rev-vdW-DF2 gives CH3N(CH3)CH2C(CH3)O* → CH3CCH2N(CH3)CH3* + O* on the Al-terminated NiAl(100) surface (remark: this method missed its lab check) a reaction barrier measured from the adsorbed reactant of 0.75 eV and a transition-state level on the energy profile, with the gas-phase reactant as zero of -2.62 eV.
harmonic transition-state theory on rev-vdW-DF2 gives the cleavage of CH3CNCH3* into CH3NCCH2* and H* on Al/Cu-terminated η2-CuAl(001) (setting with b shortest and a longest) (remark: this method missed its lab check on barriers) a log10 k_fwd (s⁻¹) at 200 °C of 2.0, a log10 k_fwd (s⁻¹) at 300 °C of 3.8, a log10 k_fwd (s⁻¹) at 400 °C of 5.1 and a log10 of the reverse rate constant in s⁻¹ at 300 °C, per site at unit coverages of 4.7.
HSE06 predicts that C on the O site next to Mg on the Hf site (C_O–Mg_Hf) in baddeleyite-type HfO2 (charge state -1, total spin 1/2, O site with CN = 3 (avg. O–Hf 2.08 Å), point group ≈ C1) (remark: this charge is never the stable one) has a spin population summed over all C atoms of 0.65 electrons, a spin population summed over all Hf atoms of 0.10 electrons, a spin population summed over all Mg atoms of 0.01 electrons and a spin population summed over all O atoms of 0.24 electrons.
HSE06 gives La on the Zr site next to a vacancy on the O sublattice (La_Zr–V_O) in HfZrO4 (Pc) (polar orthorhombic phase, Hf and Zr in alternate (001) planes, charge 0, spin 1/2, on the O site with 1 Hf and 2 Zr at a mean 2.11 Å, about C1 symmetry, nucleus: O with 2 Zr at 2.13 to 2.27 Å and 2 Hf at 2.14 to 2.17 Å, 2.17 Å from the atom with the most spin) an atomic p spin population ρ_p (PAW sphere) of 0.004 electrons.
r2SCAN gives an O atom (bonded to 1 Ga and 3 Zn; 3.04 Å from the defect) at an O vacancy (charge 0; the missing O was bonded to 1 Ga and 3 Zn; nearest metals Zn at 1.6 Å, Zn at 1.7 Å, Ga at 1.8 Å, Zn at 2.3 Å and Zn at 3.5 Å) in amorphous Ga-Zn-O with Ga:Zn = 1:2 (remark: not checked against measurements; a learned potential made the glass; with the core hole its sign may differ) an initial-state O 1s binding energy relative to the average for oxygen in the defect-free film of 0.17 eV and an initial-state chemical shift of the O 1s XPS binding energy from the same atom's defect-free value of -0.02 eV.
r2SCAN predicts that an In atom (bonded to 6 O; 3.29 Å from the defect) at an O vacancy with one H 4.1 Å away (charge -1; as H on metal; the missing O was bonded to 3 In and 1 Ga; the metals nearest to the vacant site are In at 1.6 Å, In at 1.7 Å, In at 2.5 Å, In at 3.3 Å and In at 3.4 Å) in non-crystalline In–Ga–Zn oxide with [In]:[Ga]:[Zn] = 4:1:1 (remark: such values missed their lab check, which had only other elements; a learned potential made the glass; it may ionize in a larger cell; metals trap two of the electrons, and in HSE06 such forms are almost never as stable as charge +1) has a ¹¹⁵In nuclear quadrupole coupling constant (C_Q) of -232 MHz and an EFG asymmetry parameter η of 0.87.
rev-vdW-DF2 gives the reaction Rh(EtCp)(cod)* → Rh(cyclo[CH2CH2CHCHCH2CHCHCH])(EtCp)* + H* on Rh(111) precovered with 5.7 NH per nm² (1.57 nm² cell, cod: 1,5-cyclooctadiene) a d(C–H) at the transition state for the bond being cleaved of 1.55 Å, a magnitude of the imaginary vibrational wavenumber at the saddle point, slab kept rigid of 754 cm^-1, a Q_ads^TS (Bader, net) of -0.07 e and a ZPE difference between transition state and initial state of -0.24 eV.
HSE06 (partly with r2SCAN force constants) + T-matrix and Boltzmann transport gives W on Ga's site in beta-Ga2O3 (C2/m) (octahedral Ga site, charge +2, 1 unpaired electron, no free-carrier scattering, 1e20 defects/cm³, averaged over directions) (remark: the same calculation in r2SCAN missed its lab check on dopants that give free carriers; the defect's scattering is probably a little low; leaves out scattering by the defect's spin or reorientation) a phonon thermal conductivity at 300 K with defect-induced force-constant changes but no mass difference of 14.3 W/(m K).
r2SCAN predicts that B on the Ga site next to Zn on the Ga site (B_Ga–Zn_Ga) in wurtzite GaN (lowest-energy structure taken separately for each charge) (remark: not checked against measurements) has a lowest of the three principal elastic dipole components, charge -1, Fermi level pinned to the VBM (positive = lattice dilation) of -16.3 eV, an intermediate principal value of the force dipole tensor (elastic dipole, positive for dilation of the crystal) in the -1 charge state, E_F at the valence band top of -14.2 eV and a highest elastic dipole principal value for the defect with charge -1, Fermi level at the top of the valence band (expansion positive) of -12.4 eV.
rev-vdW-DF2 gives an ordered monolayer of the thiol C8H18S (R-SH → RS* + H*, R = octyl, H* on a surface anion) on adsorbate-free monoclinic ZrO2(001) surface (grafting density 3.73 molecules/nm², 1 per simulation cell) (remark: not checked against measurements; the surface may rebuild to a lower form) a SAM formation energy per molecule vs the unfunctionalized surface and gas-phase precursor (negative if exothermic) of -2.03 eV and a SAM formation energy per area vs the unfunctionalized surface and gas-phase precursor (favorable when negative) of -7.5 eV/nm².
binary-encounter-Bethe (BEB) theory on G0W0 levels//ωB97X-D3(BJ) gives gaseous NbBr (name: niobium monobromide) (remark: not checked against measurements) a total electron-impact ionization cross section at 50 eV of 11.8 Å², a total electron-impact ionization cross section at 70 eV of 11.7 Å², a total electron-impact ionization cross section at 100 eV of 10.8 Å², a total electron-impact ionization cross section at 200 eV of 8.01 Å², a total electron-impact ionization cross section at 500 eV of 4.49 Å² and a total electron-impact ionization cross section at 1000 eV of 2.67 Å².
r2SCAN+rVV10 gives the ligand transfer F* + SnCl4 → Cl* + SnFCl3, which hands Cl to a top In atom (originally bonded to 3 O and 3 F) on bixbyite-structure In2O3(111) fluorinated to 3.4 F per nm² (lateral cell area of 1.78 nm²) a r(Cl–In) for the newly formed bond, product of 2.62 Å.
transition-state theory on RPBE//r2SCAN+rVV10 predicts that the etch step (*O)3SiF + H2O(g) → (*O)2SiF(OH) + *OH (H2O breaking the Si-O back bond) on α-quartz SiO2(10-10) with 7.6 vicinal silanols per nm² (1.31 nm² cell) (remark: r2SCAN+rVV10 missed its lab check on barriers) has a log10(r/s⁻¹) for barrier crossing per vacant site from the gas at 1 Torr and 250 °C of -12.0, a log10(r/s⁻¹) for barrier crossing per vacant site from the gas at 1 Torr and 600 °C of -6.6, a decadic logarithm of the barrier-crossing rate constant in s⁻¹ from the adsorbed state at 25 °C of -16.2, a decadic logarithm of the barrier-crossing rate constant in s⁻¹ from the adsorbed state at 250 °C of -4.1 and a decadic logarithm of the barrier-crossing rate constant in s⁻¹ from the adsorbed state at 600 °C of 2.3.
r2SCAN-D4//ωB97X-D3(BJ) gives the gas-phase oxidative addition Pt(CH3)2(CO) + SiH2Cl2 → Pt(SiH2Cl)(CH3)2Cl(CO) (remark: the same calculation in ωB97M-V missed its lab check on activation energies) an enthalpic barrier at 298 K from infinitely separated reactants along the singlet reaction path of -25.9 kJ/mol.
DD-r2SCAN gives P on Ge's site next to Sb on Ge's site in diamond-cubic Ge (Fd-3m) (net spin 1 μB at charge +1 and 0 μB at charge 0) (remark: one charge is never the lowest (negative U); it has rearranged away from the named sites; the pair isn't bound at some charges; one vibration describes it poorly; such values missed their lab check) an effective vibrational energy ħΩ of the charge +1 state along the +1/0 configuration coordinate of 16 meV and an effective vibrational energy ħΩ of the charge 0 state along the +1/0 configuration coordinate of 18 meV.
r2SCAN-D4//ωB97X-D3(BJ) gives the gas-phase ligand-exchange reaction Al(CH3)2Cl + SnCl4 → Al(CH3)Cl2 + Sn(CH3)Cl3 (remark: not checked against measurements) an enthalpic barrier at 298 K from infinitely separated reactants along the singlet reaction path of -12.9 kJ/mol.